Computed values

## a-HfO2 (6.7 OH/nm²), reaction MoCl5 → MoCl4* + Cl* at a full inhibitor layer of acetylacetone (enol) (bound by Hacac + OH* → C5H7O2* + H2O; 3.3 per nm²), less one molecule per cell,, 1.19 nm² periodic slab, gas held at 10 Pa
transition-state theory on optB88-vdW//r2SCAN+rVV10 results
remark: not checked against measurements; from a constrained structure, not a true saddle; one patch of a glass that a learned potential made; other bonds change too; the inhibitors move aside, over an unknown barrier; the product can fall back, so it assumes a further step that takes 1 s; the top may be a constrained point on the way into the layer; with estimated vibrations
log10 of net reaction events per site per second at 250 °C, disregarding competing reactions: 2.2